First-principles data

bare (110) face of tungsten, tricarbonyl(trimethylenemethane)ruthenium adsorbed on a full inhibitor layer of aniline (bound by aniline → C6H6N* + ½ H2; 2.7 per nm²), less one molecule per cell,, 1.48 nm² cell | r²SCAN+rVV10 | shortest distance from the molecule's Ru to the surface's W 2.76 Å | shortest distance from the molecule's C to the surface's W 2.07 Å | height of the precursor's Ru above the undisturbed layer's top heavy atom -0.1 Å | net Bader charge of the adsorbed molecule -1.97 e